Within HSE06, oxygen vacancy near the a-La2O3/a-HfO2 interface (site in the amorphous La2O3 film, 4.9 Å off interface 1, CN = 4 (La)) (remark: one site in one model; the glass itself may hold the carrier; not converged with the cell's size; this method missed its lab check; includes rebonding) is found to have an ε_vert(+1→0) − E_VBM(a-La2O3) of 4.50 eV, a lattice relaxation energy following the vertical +1 → 0 transition of 0.78 eV, an ε_vert(0→+1) − E_VBM(a-La2O3) of 3.06 eV, a lattice relaxation energy following the vertical 0 → +1 transition of 0.66 eV and a ΔQ (+1/0) of 14.5 amu^½ Å.